DFT results

[r2SCAN+rVV10] otherwise H-covered Si(001)-2×1, reaction Si2H6(g) → SiH3* + SiH3* (dissociative adsorption; SiH3 goes to the Si atom and SiH3 to the C atom) at the two atoms of one dimer (bare Si and bare C), 2.36 nm² cell (remark: not checked against measurements): energy of adsorption before reaction, with negative values for bound states = -0.45 eV, product energy referenced to the separated reactants = -2.61 eV
[r2SCAN+rVV10] AlF₃ in amorphous form, ligand transfer F* + AlCl(CH3)2 → CH3* + AlFCl(CH3), which hands CH3 to a top Al atom (originally bonded to 5 F), 1.39 nm² slab cell (remark: not checked against measurements; one site of one small amorphous model): energy of adsorption before the reaction step (negative if bound) = -2.12 eV, ΔE_rxn (separated reactants → separated products) = -0.06 eV, reaction energy to the adsorbed products, referenced to the separated reactants, excluding desorption = -1.90 eV, energy to desorb the gaseous product = 1.84 eV